DFT results

BEEF-vdW predicts that neutral vanadium on the Ga site in V₅Ga₂C₃ in R-3m, No. 166 (40-atom supercell, referenced to the pure elements) (remark: doubtful: it includes the strain energy of another functional's geometry) has an E_f of 1.1 eV.
PBEsol gives a neutral Ga-on-La antisite in La2GaAl7 in P-4m2 (30-atom cell, from the pure elements) an E_f of 3.0 eV.
vdW-DF-cx predicts that a neutral vacancy on the Fe sublattice (V_Fe) (site 1 of 2) in ZnFePO₅ in P-1, No. 2 (32-atom supercell, referenced to the pure elements) (remark: doubtful: it includes the strain energy of another functional's geometry) has an E_f of 3.0 eV.
r2SCAN gives a neutral Zn vacancy (next to 4 Ni and 8 Zn) in NiAuZn6 in P4/mmm (32-atom cell, from the pure elements) an E_f of 0.5 eV.
PBEsol gives a neutral vacancy on the Sr sublattice (V_Sr) in Sr₃Nb₄O₁₂ in Im-3, No. 204 (38-atom supercell, referenced to the pure elements) (remark: doubtful) an E_f of 3.8 eV.
LDA predicts that a neutral As vacancy in Ba2HgAsBi in Cc (30-atom cell, from the pure elements) (remark: doubtful: it includes the strain energy of another functional's geometry) has an E_f of 2.4 eV.
PBEsol gives a neutral vacancy on the Ta sublattice (V_Ta) (next to 3 Ag, 9 Co and 4 Ta) in Ta₄Co₇Ag in R-3m, No. 166 (36-atom supercell, referenced to the pure elements) an E_f of 1.8 eV.
PET-OMat-S (machine-learned potential) gives a neutral vacancy on the Mg sublattice (V_Mg) in MgPd₄Sb in C2/m, No. 12 (36-atom supercell, referenced to the pure elements) an E_f of 2.1 eV.
LDA predicts that a neutral Ba vacancy in BaPt2P2 in I4/mmm (25-atom cell, from the pure elements) (remark: doubtful: it includes the strain energy of another functional's geometry) has an E_f of 5.0 eV.
PBEsol gives neutral Pt on the Ir site (Pt_Ir) in Sr₆IrPt in P-31c, No. 163 (32-atom supercell, referenced to the pure elements) an E_f of -1.5 eV.
PBEsol predicts that neutral Zn on the vanadium site (Zn_V) in VZn₃Ga₃ in R-3m, No. 166 (28-atom supercell, referenced to the pure elements) has an E_f of 2.6 eV.
PET-OMAD-S (machine-learned potential) gives a neutral vacancy on the Pd sublattice (V_Pd) (13-fold site) in Zr₃Pd₂Zn in P4mm, No. 99 (24-atom supercell, referenced to the pure elements) an E_f of 2.0 eV.
HSE06 gives a neutral vacancy on the As sublattice (V_As) (site 1 of 2) in ordered GaAs₀.₄Sb₀.₆ in Cm, No. 8 (30-atom supercell, referenced to the pure elements) (remark: doubtful: it includes the strain energy of another functional's geometry) an E_f of 3.9 eV.
PBEsol gives a neutral vacancy on the N sublattice (V_N) (next to 1 Ge and 3 Si) in SnGe₂Si₃N₈ in R-3m, No. 166 (28-atom supercell, referenced to the pure elements) an E_f of 3.6 eV.
r2SCAN predicts that a neutral vacancy on the Ni sublattice (V_Ni) in FePt₂Ni in P4/mmm, No. 123 (32-atom supercell, referenced to the pure elements) has an E_f of 1.4 eV.
TM gives neutral Sb on the In site (Sb_In) in a sheet of InSbSe₃ (35-atom supercell, referenced to the pure elements) (remark: doubtful: it includes the strain energy of another functional's geometry) an E_f of 0.7 eV.
PBEsol gives a neutral Ga interstitial (Gaᵢ) in Y₆GaBi₂ in P-62m, No. 189 (27-atom supercell, referenced to the pure elements) an E_f of -0.3 eV.
r2SCAN gives a neutral vacancy on the C sublattice (V_C) in RbTlC₂O₆ in R-3, No. 148 (30-atom supercell, referenced to the pure elements) an E_f of 6.2 eV.
PBEsol gives a neutral O interstitial in Fe2Pd3Ni3 in Pmmm (32-atom cell, from the pure elements) an E_f of 0.2 eV.
HSE06 gives a neutral Zn vacancy in Ag6ZnGa in P4/mmm (32-atom cell, from the pure elements) (remark: doubtful: it includes the strain energy of another functional's geometry) an E_f of 0.8 eV.
PET-OMAD-S (machine-learned potential) predicts that neutral C in an interstitial position (Cᵢ) in pentatitanium trisilicide in I4/mcm, No. 140 (in the silicon-rich limit, using a cell of 32 atoms) has an E_f of 0.1 eV.
PBEsol gives a neutral vacancy on the Mg sublattice (V_Mg) in MgTi₂C in P6₃/mmc, No. 194 (32-atom supercell, referenced to the pure elements) an E_f of 1.7 eV.
r²SCAN+D3(BJ) gives neutral Ru on the Sr site (Ru_Sr) in Sr₂ScRuO₆ in R-3, No. 148 (30-atom supercell, referenced to the pure elements) (remark: not the ground state; doubtful: it includes the strain energy of another functional's geometry) an E_f of 7.9 eV.
r2SCAN gives neutral I on the S site (I_S) (site 1 of 2) in ZrS₂I₂ in C2/m, No. 12 (30-atom supercell, referenced to the pure elements) (remark: doubtful: it includes the strain energy of another functional's geometry) an E_f of 1.0 eV.